First-principles data

Hg2GeSiS4 (space group I-42m); r2SCAN+rVV10; average volume per atom 26.2 Å³/atom
LiHf2Ti4C3S6 (space group C2/m); r²SCAN; average volume per atom 15.9 Å³/atom
Mn2GaB2 (space group R-3m); BEEF-vdW; average volume per atom 10.3 Å³/atom
MgPtCl4 (space group Cmmm); r²SCAN; average volume per atom 26.5 Å³/atom
F2 O3 P1 Y3 Zn1 (space group R3̄m); r²SCAN; average volume per atom 14.4 Å³/atom
MgB2C2 (space group Pmc21); r²SCAN; average volume per atom 9.5 Å³/atom
Sc4ThGeN3 (space group Cmcm); r²SCAN; average volume per atom 16.0 Å³/atom
Cs2Ag2TeS (space group Pmma); HSE06+D3; average volume per atom 29.4 Å³/atom
CuZnNiTeO6 (space group Ibca); r²SCAN; average volume per atom 10.9 Å³/atom
Cu2 Rh1 S4 Si1 (space group I4̄2m); HSE06; average volume per atom 18.4 Å³/atom
Bi1 F1 Mo2 O7 (space group P1̄); r2SCAN+rVV10; average volume per atom 13.5 Å³/atom
Ba3 Hg1 Mn4 O32 S8 (space group P1); r2SCAN+U; average volume per atom 14.0 Å³/atom
As3 Cs1 Mo3 (space group P6₃/m); r²SCAN; average volume per atom 26.8 Å³/atom
Al1 C1 Y1 (space group Cmcm); r²SCAN; average volume per atom 16.4 Å³/atom
caesium tantalate (space group P4mm); r2SCAN+rVV10; average volume per atom 17.7 Å³/atom
Mg1 Ni7 O16 Sn4 (space group R3̄m); HSE06; average volume per atom 11.1 Å³/atom